Computed values

We ran HISS on Be on Ga's site next to a vacancy of O in beta-Ga2O3 in C2/m (on the Ga site with 6 O neighbours at a mean 2.00 Å and the O site with 3 Ga neighbours at a mean 1.87 Å, net spin 1 μB at charge 0 and 0 μB at charge -1, in a metastable form at charge 0) (remark: one charge is never the lowest (negative U); such barriers missed their lab check, and real ones can be far lower) and found that its classical capture barrier from the configuration-coordinate curves (electron capture at charge 0) is 0.09 eV and its Marcus capture barrier (electron capture at charge 0) is 0.11 eV. When a vacancy of Hf in HfZrO4 in Pc (net spin 0 μB at charge -2 and 1 μB at charge -3, in a metastable form at charge -3) is calculated with HISS (remark: a lower electronic state was found; one charge is never the lowest (negative U); one vibration describes it poorly; from an extrapolated curve; such barriers missed their lab check, and real ones can be far lower), the classical capture barrier from the configuration-coordinate curves (electron capture at charge -2) is 0.15 eV and the Marcus capture barrier (electron capture at charge -2) is 0.01 eV. We ran HSE06 on S on O's site next to Zr on Si's site in alpha-quartz SiO2 in P3221 (net spin 1 μB at charge +3 and 0 μB at charge +2, in a metastable form at charge +3) (remark: it has rearranged away from the named sites; an unsure charge correction; such barriers missed their lab check, and real ones can be far lower) and found that its classical capture barrier from the configuration-coordinate curves (hole capture at charge +2) is 0.31 eV and its Marcus capture barrier (hole capture at charge +2) is 0.30 eV. When La incorporated on the Zr sublattice in zircon (ZrSiO4) (net spin 2 μB at charge +1 and 1 μB at charge 0) is calculated with HSE06 (remark: from an extrapolated curve; such barriers missed their lab check, and real ones can be far lower), the classical capture barrier from the configuration-coordinate curves (hole capture at charge 0) is 0.14 eV and the Marcus capture barrier (hole capture at charge 0) is 0.18 eV.